{"formula": "ordered Ge1.5Sn1.5N4", "sg": "C2, #5", "case": "neutral N vacancy defect (Vac_N) (site 3 of 4), 28-atom cell, from the pure elements", "xc": "PET-OMat-S+D3(BJ) (machine-learned potential)", "defect formation energy [eV]": 1.72}